First-principles data

r²SCAN run on Y₂BiTe [R-3m] finished: length of lattice vector a = 4.426 angstrom, unit-cell edge length c = 21.57 angstrom, ρ = 7.003 g cm⁻³, mean nearest-neighbour (NN) spacing = 3.117 angstrom, shortest nearest-neighbor distance = 3.110 angstrom
GGA-PBEsol run on Cr₃B₂ [P4/mbm] finished: length of lattice vector a = 5.523 angstrom, unit-cell edge length c = 2.850 angstrom, ρ = 6.783 g cm⁻³, mean nearest-neighbour (NN) spacing = 2.035 angstrom, shortest nearest-neighbor distance = 1.813 angstrom; vs experimental value: Cr3B2 (phase not stated): density = 6.14 g/cm³ (288 K)
HSE run on post-perovskite CaSnO₃ finished: length of lattice vector a = 3.120 angstrom, length of lattice vector b = 10.37 angstrom, unit-cell edge length c = 7.525 angstrom, ρ = 5.643 g cm⁻³, mean nearest-neighbour (NN) spacing = 2.120 angstrom, average distance from Sn to its 6 nearest neighbors = 2.081 angstrom; vs experimental value: CaSnO3 (perovskite type, Pnma): density = 5.572 g/cm³ (X-ray cell volume)
r²SCAN run on Au₅Ag₅Sn₂ [C2/m], palladium at the gold position (next to 7 Ag, 3 Au and 2 Sn), substituted fraction x = 1/15 finished: length of lattice vector a = 12.79 angstrom, length of lattice vector b = 4.151 angstrom, unit-cell edge length c = 9.310 angstrom, mean dopant–neighbour distance over the 12 closest atoms = 2.919 angstrom, change in average atomic volume = -0.557 %